a-Si<sub>3</sub>N<sub>4</sub> surface bearing 4.3 NH<sub>2</sub> groups and 4.3 NH groups per nm², hexamethyldisilazane adsorbed, 1.16 nm² of surface per supercell | optB88-vdW//r2SCAN+rVV10 (remark: not checked against measurements; one patch of a glass that a learned potential made; the slab has a lower form) | molecular ΔE<sub>ads</sub> (negative for binding) -1.00 eV
bare W(110) surface, NH3 adsorbed on a full inhibitor layer of bis(dimethylamino)dimethylsilane (bound by SiMe2(NMe2)2 → SiC4H12N* + C2H6N*; 1.3 per nm²), 1.48 nm² of surface per supercell | rev-vdW-DF2//r2SCAN+rVV10 (remark: r2SCAN+rVV10 missed its lab check on layers' densities and losses) | molecular ΔE<sub>ads</sub> (negative for binding) -0.42 eV
a-SiO<sub>2</sub> slab with 4.1 surface OH per nm², PCl3 adsorbed, 1.45 nm² of surface per supercell | ωB97M-V//r2SCAN+rVV10 (remark: not checked against measurements; one patch of a glass that a learned potential made; the slab has a lower form) | molecular ΔE<sub>ads</sub> (negative for binding) -0.67 eV
bare Ru(0001), tricarbonyl(trimethylenemethane)ruthenium adsorbed on a full inhibitor layer of CF3COOH (bound by CF3COOH → C2O2F3* + ½ H2; 6.3 per nm²), less one molecule per cell,, 1.57 nm² cell | r2SCAN+rVV10 (remark: not checked against measurements) | molecular ΔE<sub>ads</sub> (negative for binding) -0.35 eV
bare Cu(111), tetrakis(dimethylamido)hafnium adsorbed on a full inhibitor layer of (dimethylamino)dimethyl(octyl)silane (bound by SiMe2(nOct)(NMe2) → SiC12H28N* + ½ H2; 1.3 per nm²), 1.48 nm² cell | optB88-vdW//r2SCAN+rVV10 (remark: not checked against measurements) | molecular ΔE<sub>ads</sub> (negative for binding) -1.00 eV
bare Mo(110) surface, MoCl5 adsorbed on a full inhibitor layer of 3-hexyne (bound by hexyne → C6H9* + ½ H2; 3.3 per nm²), less one molecule per cell,, 1.54 nm² of surface per supercell | rev-vdW-DF2//r2SCAN+rVV10 (remark: not checked against measurements) | molecular ΔE<sub>ads</sub> (negative for binding) -4.49 eV
a-HfO<sub>2</sub> slab with 6.7 surface OH per nm², bis(cyclopentadienyl)dimethylhafnium adsorbed on a full inhibitor layer of aniline (bound by aniline + OH* → C6H6N* + H2O; 4.2 per nm²), 1.19 nm² of surface per supercell | r2SCAN+rVV10 (remark: not checked against measurements; one patch of a glass that a learned potential made) | molecular ΔE<sub>ads</sub> (negative for binding) -0.67 eV
clean TiN(100) surface, tricarbonyl(trimethylenemethane)ruthenium adsorbed on a full inhibitor layer of pyridine (bound by pyridine → C5H4N* + ½ H2; 4.5 per nm²), less one molecule per cell,, 1.78 nm² of surface per supercell | optB88-vdW//r2SCAN+rVV10 (remark: not checked against measurements) | molecular ΔE<sub>ads</sub> (negative for binding) -0.60 eV
a-Al<sub>2</sub>O<sub>3</sub> slab with 7.2 surface OH per nm², MoO2Cl2 adsorbed on a full inhibitor layer of 1,3-diisopropylimidazol-2-ylidene (bound by IiPr → IiPr*; 0.9 per nm²), 1.11 nm² of surface per supercell | optB88-vdW//r2SCAN+rVV10 (remark: not checked against measurements; one patch of a glass that a learned potential made; the slab has a lower form) | molecular ΔE<sub>ads</sub> (negative for binding) -1.82 eV